formula & case & functional & minimum H-bond length, surface O-H···O (H···acceptor distance) [angstrom] & maximum change in C–O bond length upon adsorption [angstrom] \\
\hline
B(OMe)3 adsorbed on α-cristobalite SiO2(101) with 4.9 single silanols per nm² & coverage 0.61 × 10¹⁴ cm⁻², molecular state & r²SCAN+rVV10 & 1.85 & 0.018 \\